{"formula": "MgGa₂SnN₄", "sg": "No. 82", "xc": "AFQMC on cohesion (against r2SCAN)", "correction by AFQMC to the cohesive energy [eV per atom]": 0.08}
{"formula": "Li₈Fe₄O₁₁", "sg": "No. 1", "xc": "r2SCAN+U", "volume [Å³ per atom]": 9}
{"formula": "Si₂H₂S₃", "sg": "No. 114", "xc": "r2SCAN+D4", "lattice energy [kJ/mol]": 116.6}
{"formula": "CdGaSbS", "sg": "R3m", "xc": "r2SCAN+rVV10", "net magnetic moment [μB per atom]": 0.0}
{"formula": "Fe₁₃Ge₂", "sg": "No. 12", "case": "(11-2)-oriented surface", "xc": "r²SCAN", "surface energy [J/m²]": 2.4}
{"formula": "La2Co3", "sg": "Cmce", "case": "transition: Néel", "xc": "r2SCAN linear response", "mean-field Néel temperature by linear response [K]": 1401, "Curie-Weiss temperature by linear response [K]": 1101, "magnon bandwidth by linear response [meV]": 925, "magnon speed by linear response [km/s]": 60.4}
{"formula": "rutile NiF2", "sg": "P42/mnm", "xc": "r2SCAN+U", "bulk modulus [GPa]": 125, "measured": "bulk modulus 120.7 GPa (adiabatic)"}
{"formula": "Al₂IrO₆", "sg": "No. 136", "xc": "r²SCAN", "shear modulus [GPa]": 129, "Young's modulus [GPa]": 329}